Computed values

When AlBr₂Cl* dissociation to AlBrCl* + Br* on the (110) face of Al-terminated D0₂₃ (ZrAl3-type) ZrAl₃ is calculated with rev-vdW-DF2, the length of the breaking Al-Br bond in the transition state is 2.95 Å, the imaginary frequency of the transition state (magnitude, rigid slab) is 48 cm^-1, the Q_ads^TS (Bader, net) is -1.38 e and the change in forward activation energy on including zero-point energy is -0.01 eV.
When a surface Hf atom (bonded to 6 O; 1.7 Å below the adsorbate-free surface's top heavy atom) beside reacted Sn(NMe2)4 (turned into C8H25N4Sn (with H from the slab, on Hf and N)) on aminated monoclinic HfO2(001), with 3.8 bridging NH2 and 3.8 bridging OH per nm² (coverage 0.95 per nm²) is calculated with PBEsol ΔSCF on r2SCAN+rVV10 geometries (remark: its lab check passed, but had no case like this; the surface is metastable, as it has a lower form; other products may be lower; less sure for a transition metal in a compound), the XPS chemical shift of Hf 4f7/2 from the substrate component is -0.43 eV.
We ran PBEsol on the band of the C-C stretch of CH bonded to two C and Pt (mixed with the bend of CH bonded to two C and Pt; the 3rd highest in wavenumber of 3 such; one mode per cell) at the reacting site after the step Pt(MeCp)Me3 → C9H15Pt* + H* (Pt(MeCp)Me3 dissociates at a C-H bond of the ring's methyl) on pristine Ir(111) (simulation cell of 1.0 nm²) (remark: not checked against measurements; the product may have lower forms) and found that its infrared intensity I_⊥ (per cell, field perpendicular to the surface plane) is 0.0 km/mol.
When Mn on the Ir site at the coincidence interface between IrAl(110) and Ta-terminated TaN(0001) in the WC structure (one solute atom per 1.14 nm², with TaN strained -0.4% and -4.2% to fit a 9:16 surface-cell match at 5.9° rotation) is calculated with PBEsol (remark: not checked against measurements; an idealized interface, with no sites tried inside the TaN), the energy of the solute at its most stable segregation site minus that on a substitutional site in bulk IrAl is 0.79 eV.